| formula | case | functional | remark | result |
|---|---|---|---|---|
| near-interface Si dangling bond with three O neighbours in SiO₂/Si(001) (model 4) | 3.3 Å into the amorphous SiO2 from interface 1, total charge 0, reaction: Si• + H2O → Si-OH + H | r²SCAN+rVV10 | one path at one site in one model; the bonds that change differ from those named; only one step of a longer route, starting from an intermediate; not checked against measurements | EFS relative to neutral DB + H₂O(g) -0.86 eV |
| amorphous indium-gallium oxide (2:1 In:Ga) | In atom (bonded to 5 O at 2.04 to 2.21 Å), sample 6, generated by quenching, no defect introduced | LAK on r²SCAN geometries | such values missed their lab check, which had only other elements; a learned potential made the glass | QCC C_Q for In-115 232 MHz |
| amorphous-phase As₂Se₃ | reaction Se-Se + HCl → Se-Cl + H-Se of one molecule with one Se-Se bond, bond length 2.33 Å at one typical site, Se under attack bonded to 1 Se and 1 As, leaving Se to 1 Se and 1 As, inclined 108° to the bond | r²SCAN on r²SCAN+rVV10 geometries | barely checked against measurements; a learned potential made the glass; probably about 0.2 eV too low, to judge by coupled cluster on molecules; the highest of 2 saddles; a higher saddle may lie on the way | energy of the activated complex relative to the free gas and the bare glass 1.33 eV; activation barrier ΔE‡ referenced to the molecule's most stable precursor state at the bond 1.35 eV |
| Cl-containing O vacancy near the interface of a SiO₂ layer on Si₃N₄ | 0.2 Å into the a-Si₃N₄ from interface 1 | r²SCAN | one site in one model; the defect moves or rebonds away from this site; not checked against measurements | defect passivation energy, Cl₂ molecule reference, mid-gap Fermi level of amorphous Si₃N₄ (negative = energy released) -1.22 eV; ΔE of the reaction defect + HCl → passivated defect + 1/2 H₂ at EF = midgap of amorphous Si₃N₄ (ΔE < 0 exothermic) -0.25 eV |
| wet-etch step in which HF in water breaks the Zr-O bond of the ZrO₂ cluster model Zr(OH)₃-OZr(OH)₃ | 4 extra explicit H2O, [etchant] = 1 M, incoming ligand coordinates to the metal first | ωB97M-V/SMD//B3LYP-D4 | this method missed its lab check; the change with temperature is unreliable; the metal has fewer neighbors than in many solids, so may react far more easily than its film; the metal may hold too few waters; ωB97M-V's barriers on metals are below measured ones; forms with a further bridge, which can be much lower, were left out | Gibbs free energy barrier at 80 °C (largest rise from the reactants or any preceding minimum) 57.2 kJ/mol; log10(k_Eyring/s⁻¹) per bond at 80 °C with 1 mol/L etchant 4.4 |
| amorphous indium-zinc oxide (5:1 In:Zn) | O atom (bonded to 3 In at 2.07 to 2.12 Å), sample 7, generated by quenching, no defect introduced | LAK on r²SCAN geometries | such values missed their lab check; a learned potential made the glass | ¹⁷O quadrupole coupling constant (C_Q) 5.39 MHz |
| otherwise adsorbate-free Ge(001)-(2×1) | reaction SiHCl2* → SiHCl* + Cl* (decomposition of an adsorbed fragment; the group's Cl moves to a surface Ge atom that is bonded to its site, and its Si atom bonds to a surface Ge atom that is bonded to its site) at neighbouring atoms of two dimers in one row (Ge-SiHCl2 and Ge-H), 2.56 nm² supercell | RPBE//r²SCAN+rVV10 | not checked against measurements; a state with two lone dangling bonds may have a lower, spin-polarized form; the reference surface relaxed to a lower form | energy of the products relative to the reactants 0.66 eV |
| clean Ru(0001) | surface Ru atom (bonded to H and 9 Ru; level with the adsorbate-free surface's top heavy atom) beside intact adsorbed Hf(OiPr)4, adsorbed at a surface density of 0.63 × 10¹⁴ per cm² | r²SCAN on r²SCAN+rVV10 geometries | - | ground-state partial charge on Ru from Bader analysis -0.01 e; Bader charge of Ru with the core hole (hole charge included) -0.28 e |
| added argon atom in amorphous Ta₂N | in one cell, at the most stable site, with nearby atoms Ta 2.55, N 2.60, Ta 2.64, N 2.65, Ta 2.69, N 2.73, N 2.80, Ta 3.01, Ta 3.05, Ta 3.20 Å away | r²SCAN | a most stable site has a host atom moved to another place, and a lower one may have been missed; a learned potential made the glass | AIM charge of Ar -0.18 e; rough estimate of the partial volume of argon 19.9 Å3; greatest distance moved by a host atom (one of the nitrogen atoms) 2.15 angstrom |
| SiO₂ layer on Si₀.₅Ge₀.₅(001) strained to match silicon in-plane | Si dangling bond (backed by two Si and one Ge, a centre of the Pb family) with added F near the interface, 0.9 Å from interface 1 on the Si₀.₅Ge₀.₅ side | r²SCAN | one site in one model; the site was built around H, so may be tight; a lower structure may be missing; not checked against measurements | Eb (>0 bound) vs. interstitial F at 8.4 Å in Si₀.₅Ge₀.₅, EF = E_VBM(Si₀.₅Ge₀.₅) 2.87 eV; binding energy (positive if bound) relative to interstitial F 8.4 Å into the Si₀.₅Ge₀.₅, Fermi level at mid-gap of Si₀.₅Ge₀.₅ 2.82 eV; fluorine binding energy (> 0 if bound) relative to the interstitial 8.4 Å within Si₀.₅Ge₀.₅, EF at the CBM of Si₀.₅Ge₀.₅ 2.40 eV |
| bare (001)-oriented monoclinic ZrO₂ surface | etch step CF4(g) → CF3 (on 1 O and 1 Zr) + F (on 2 Zr) (CF4 breaking its C-F bond), cell area 1.07 nm² | r²SCAN+rVV10 | the surface is metastable, as it has a lower form | zero-point energy correction to the barrier relative to the adsorbed reactant -0.04 eV; zero-point vibrational energy (ZPVE) contribution to the transition state energy relative to isolated reactants -0.02 eV; ΔE_ZPE of adsorption into the pre-reaction state 0.02 eV; ZPE correction to ΔE_rxn (product relative to separated reactants) 0.03 eV |
| amorphous-phase InGaZnO₄ | reaction Ga-O + CH3OH → Ga-OCH3 + H-O of one molecule with one Ga-O bond, in the transition state of attack at Ga bonded to 4 O, leaving O bonded to 3 Ga at 114° and 152° to the reacting bond, a single 1.84 Å bond selected for low TS energy | r²SCAN+rVV10 | a learned potential made the glass; other bonds change too; the attacked bond doesn't fully break; a higher saddle may lie on the way | attacked-Ga Bader charge 1.89 e; net Bader charge on the departing O -1.31 e; Bader charge on the O atom of the molecule -1.25 e; q_Bader(transferred H) 0.63 e |